PBEsol predicts that Mg$_2$SnO$_2$Se$_2$ [Cm] has a mean interatomic distance between tin and its 2 nearest neighbouring atoms of 2.007 angstrom.